Calculated properties

When Hg2STe (space group P3m1) (-1% uniaxial strain along [0001]) is calculated with DFT-PBEsol, the average lateral strain is 0.331 %. We ran DFT-r2SCAN on SiO2 (space group P6422) (+1.5% uniaxial strain along [1-100]) and found that its average lateral strain is -0.489 %. We ran DFT-PBEsol on trigonal CrNbHfN3 (space group P3m1) (-1% uniaxial strain along [0001]) and found that its average lateral strain is 0.292 %. We ran DFT-PBE on trigonal Co8MoNbTa2 (space group P3m1) (-1.6% uniaxial strain along [0001]) and found that its average lateral strain is 0.474 %. We ran DFT-PBE on rhombohedral Al2GaIn2Sb5 (space group R3m) (+0.5% uniaxial strain along [1-100]) and found that its average lateral strain is -0.138 %. We ran DFT-r2SCAN on trigonal In2AlGa3N6 (space group P31m) (+1.5% uniaxial strain along [1-100]) and found that its average lateral strain is -0.402 %. When NiAs-type SnCu (space group P63/mmc) (+0.5% uniaxial strain along [0001]) is calculated with DFT-r2SCAN, the average lateral strain is -0.113 %. We ran DFT (LDA) on tetragonal lithium gallium oxide (space group P4/mmm) (-0.8% uniaxial strain along [001]) and found that its average lateral strain is 0.193 %. When BaSrTi2O6 (space group P4/mmm) (-0.75% uniaxial strain along [001]) is calculated with DFT-PBE, the average lateral strain is 0.191 %. When trigonal Zn4Hg4S7Se (space group P3m1) (-1.5% uniaxial strain along [0001]) is calculated with DFT-PBE, the average lateral strain is 0.476 %. When chalcopyrite CuGaTe2 (space group I-42d) (+1.5% uniaxial strain along [001]) is calculated with DFT-PBE, the average lateral strain is -0.510 %. We ran DFT-PBE on rhombohedral BiLi6KO6 (space group R-3m) (+1.5% uniaxial strain along [1-100]) and found that its average lateral strain is -0.418 %. We ran DFT-PBEsol on WMoSi4 (space group P4/mmm) (+2% uniaxial strain along [110]) and found that its average lateral strain is -0.250 %. When tetragonal BVO4 (space group I-4) (-0.8% uniaxial strain along [110]) is calculated with DFT-PBEsol, the average lateral strain is -0.077 %. When Cu2Cd (space group P63/mmc) (-1% uniaxial strain along [11-20]) is calculated with DFT-PBEsol, the average lateral strain is 0.380 %. We ran DFT-PBE on tetragonal AlZn2Ni3 (space group P4/mmm) (+1.2% uniaxial strain along [110]) and found that its average lateral strain is -0.540 %.